Computed values

We ran HSE06 on a C atom (bonded to 3 Si at 1.85 to 1.87 Å; 2.3 Å from the defect's centre; 3.9 Å into the 4H-SiC from the interface at the Si face (0001) of 4H-SiC) at a Si vacancy with added 3 H (charge 0; spin moment 1 μB; 3.1 Å into the 4H-SiC from the interface at the Si face (0001) of 4H-SiC) in a stack of SiO2 on the polar faces of 4H-SiC (remark: one small model of the interface) and found that its ground-state IAO charge of C is -0.85 e.